DFT results

With LDA, we obtain for a (11-20) film of NiSn (about 14 Å thick, with Al for the outermost Sn) (remark: doubtful) a DOS near E_F (about ±0.2 eV) of 0.471 states/eV per atom.
Calculations on CoTeBr (space group C2/m) with r²SCAN+rVV10 yield a lattice parameter a of 13.38 angstrom, a unit-cell parameter b of 3.591 angstrom and a cell length c of 6.446 angstrom.